Calculated properties

Crystal & Symmetry & Case & Functional & Volume [Å³ per atom] \\
\hline
Hg2GeBi4 & R-3m & - & r2SCAN+rVV10 & 31.2 \\
tetragonal BaVAg6 & P4/nmm, #129 & - & DFT (r2SCAN) & 21.7 \\
La6Cr6O17 & C2 & - & r2SCAN+U & 12.2 \\
triclinic InWO3 & P-1, #2 & ISPIN = 1 & DFT (r2SCAN) & 13.3 \\